Calculated properties

Calculations on Hf2RuPdSb2 (I-42d) with HSE06 hybrid DFT yield an ion-clamped dielectric constant of 15.1, a RI of 3.88, a double refraction of 0.023, a reflectivity below the band gap of 0.348 and an electronic dipole polarizability of 24.6 Å³ per formula unit.
With HSE06 hybrid DFT, we obtain for Ba2ZnSe3 (Pnma) an ion-clamped dielectric constant of 5.45, a RI of 2.34, a double refraction of 0.056, a reflectivity below the band gap of 0.160 and an electronic dipole polarizability of 25.2 Å³ per formula unit.
With r2SCAN meta-GGA, we obtain for ReTeS (F-43m) an ion-clamped dielectric constant of 15.3, a phonon contribution to the static permittivity of 0.68, a RI of 3.91, a double refraction of 0.000, a reflectivity below the band gap of 0.351 and an electronic dipole polarizability of 12.8 Å³ per formula unit.
With r2SCAN meta-GGA, we obtain for cubic LaAlO3 (Pm-3m) an ion-clamped dielectric constant of 4.45, a phonon contribution to the static permittivity of 27.6, a RI of 2.11, a double refraction of 0.000, a reflectivity below the band gap of 0.127 and an electronic dipole polarizability of 6.93 Å³ per formula unit. When LaAlO3 (R-3c) is measured, the refractive index is 2 (single crystal, at 611 nm). When LaAlO3 (phase not stated) is measured, the electronic permittivity is 4.
Calculations on Sr2ScAsO6 (Fm-3m) with r2SCAN meta-GGA yield an ion-clamped dielectric constant of 4.03, a phonon contribution to the static permittivity of 18.9, a RI of 2.01, a double refraction of 0.000, a reflectivity below the band gap of 0.112 and an electronic dipole polarizability of 14.3 Å³ per formula unit.
With r2SCAN meta-GGA, we obtain for Rb4B9S9 (P-1) an ion-clamped dielectric constant of 3.38, a phonon contribution to the static permittivity of 3.51, a RI of 1.84, a double refraction of 0.082, a reflectivity below the band gap of 0.087 and an electronic dipole polarizability of 52.5 Å³ per formula unit.
With r2SCAN and r2SCAN+rVV10, we obtain for Sc(HCO2)3 (R-3c) an ion-clamped dielectric constant of 2.72, a phonon contribution to the static permittivity of 2.97, a RI of 1.65, a double refraction of 0.274, a reflectivity below the band gap of 0.060 and an electronic dipole polarizability of 12.2 Å³ per formula unit.
With r2SCAN and r2SCAN+rVV10, we obtain for CuAlTe2 (Pm) an ion-clamped dielectric constant of 7.66, a phonon contribution to the static permittivity of 2.65, a RI of 2.77, a double refraction of 0.291, a reflectivity below the band gap of 0.220 and an electronic dipole polarizability of 17.4 Å³ per formula unit. In experiments on CuAlTe2 (chalcopyrite, I-42d), the refractive index is 3.3.
Calculations on NiAs-type BaO (P63/mmc) with r2SCAN meta-GGA yield an ion-clamped dielectric constant of 4.18, a phonon contribution to the static permittivity of 19.2, a RI of 2.04, a double refraction of 0.046, a reflectivity below the band gap of 0.118 and an electronic dipole polarizability of 5.05 Å³ per formula unit. When BaO (Fm-3m) is measured, the refractive index is 1.98 (at 589.3 nm, 293 K). When BaO (rocksalt, Fm-3m) is measured, the electronic permittivity is 3.83.
With r2SCAN+U and HSE06, we obtain for BaLuFe4O7 (P2_1) an ion-clamped dielectric constant of 4.45, a phonon contribution to the static permittivity of 11.1, a RI of 2.11, a double refraction of 0.053, a reflectivity below the band gap of 0.127 and an electronic dipole polarizability of 22.7 Å³ per formula unit.
Calculations on chalcopyrite BeSiAs2 (I-42d) with HSE06 hybrid DFT yield an ion-clamped dielectric constant of 9.31, a RI of 3.05, a double refraction of 0.014, a reflectivity below the band gap of 0.256 and an electronic dipole polarizability of 13.3 Å³ per formula unit.
With r2SCAN meta-GGA, we obtain for CaGaF5 (C2/c) an ion-clamped dielectric constant of 2.06, a phonon contribution to the static permittivity of 4.30, a RI of 1.43, a double refraction of 0.005, a reflectivity below the band gap of 0.032 and an electronic dipole polarizability of 6.08 Å³ per formula unit.